Calculated properties

| crystal | case | theory | remark | result |
|---|---|---|---|---|
| added Na atom in a-WSi$_{2}$ | seeded in the largest open-volume sites and relaxed, site-averaged | r²SCAN | a learned potential made the glass | Na Bader charge in the transition state for the lowest-barrier migration hop 0.77 e; Bader atomic volume of Na at the saddle point of the lowest-barrier jump 7.2 Å3; magnetic moment of Na at the saddle point of the lowest-barrier hop 0 μB; nearest-neighbor distance of Na at the saddle point of the lowest-barrier hop 2.53 Å |
| Si$_{4}$O$_{5}$N$_{2}$ on Si(001) | Si dangling bond (backed by three Si, a model of the Pb1 centre) near the interface, 1.0 Å into the Si from interface 2, total charge 0, reaction: Si• + H2 → Si-H + H | HSE06 | one path at one site in one model; this method missed its lab check | reaction energy from isolated reactants to isolated products 1.20 eV |